Calculated properties

[r2SCAN+rVV10] YNi₃Zn₂ in P6/mmm: energy above competing phases = 15 meV/atom, states at Fermi level = 0.51 per eV per atom
[r2SCAN] Ac₂NiPd in C2/m: energy above competing phases = 28 meV/atom